Calculated properties

Formula  Symmetry  Functional  States at the Fermi level [per eV per atom]
ScNiBN  P4/nmm  r²SCAN  0.36
Ba2Au3SnGe4  P-4m2  r²SCAN  0.34
IrPdIn2  Fm-3m  r²SCAN  0.47
Pd4Pt3Ag  C2/m  r²SCAN  1.28
NiPtO4  I41md  r²SCAN+U  0.37
SrPt2InSb  P2_1/m  r²SCAN  0.50
Hf4TiIn  C2/m  r²SCAN  0.85
CaAu4In2Al  R-3m  r²SCAN  0.30
Ba2CuMgNi2F14  P-1  r²SCAN+U  0.19
La3Cu4Ag2  C2/m  r²SCAN  0.63
ScNi4Ga2Al  R-3m  r²SCAN  0.47
TaNi4Pd  F-43m  r²SCAN  0.52
ZrCu8In3  P3m1  r²SCAN  0.32
Ag5ZnIn  P4/mmm  r²SCAN  0.33
Sr2NiAs2  C2/m  r²SCAN  0.50
MgPd4Sn2  R-3m  r²SCAN  0.43
Y2TiPt3Al4  P-4m2  r²SCAN  0.68
La3Zn2Ga3  Cmcm  r²SCAN  0.26
Ca2Pt3AuZn4  P-4m2  r²SCAN  0.33
GeTe2  Ibam  r²SCAN+rVV10  0.13
La2ScHfPt2  Ibam  r²SCAN  0.95
TiPd5Cu4  P4/mmm  r²SCAN  0.41
La8SnAs5  I-4  r²SCAN+rVV10  0.82
La2Si3  P-1  r²SCAN  0.46